{"compound": "pristine tungsten (110) substrate", "system": "surface W atom (bonded to H and 10 W; level with the adsorbate-free surface's top heavy atom; one of 2 alike) beside the adsorbed product of the step SiH4 → SiH3* + H*, coverage 0.88 per nm²", "method": "r2SCAN ΔSCF on r2SCAN+rVV10 geometries", "remark": "its lab check passed, but had no case like this; the product may have lower forms", "core-level W 4f7/2 binding energy (from the Fermi level, calibrated to one measured line) [eV]": 31.22, "core-level W 4f7/2 binding-energy shift (relative to the substrate's own line) [eV]": -0.17, "initial-state part of the W 4f7/2 shift (relative to the substrate's own line) [eV]": -0.03, "final-state (screening) part of the W 4f7/2 shift (relative to the substrate's own line) [eV]": -0.14}